First-principles data

Within HSE06, a regular Si-Si bond near the interface of SiO2 on Si(001) (model 3) (1.6 Å into the Si from interface 1) (remark: one site in one model; shallow levels aren't counted) is found to have a charge state stable for all Fermi levels in the Si band gap of 0.00 e.